First-principles data

YHfRh2 (P4/mmm) was studied in r2SCAN, where its volume equals 18 Å³/atom. SrPd3Pt2 (P6/mmm) was studied in r2SCAN, where its volume equals 19 Å³/atom. Within r2SCAN+rVV10, TiSeO3F2 (P2_1/c, monoclinic) is found to have a volume of 14 Å³/atom. Sr3Al2Ge2 (C2/m, monoclinic) was studied in r2SCAN, where its volume equals 29 Å³/atom.